We ran RPBE on SrBaS2 (R-3m, rhombohedral) (compare: mixture) and found that its volume calculated with the RPBE functional is 31.62 Å3/atom and its RPBE enthalpy of formation ΔH_f at 0 K is -2.066 eV/atom.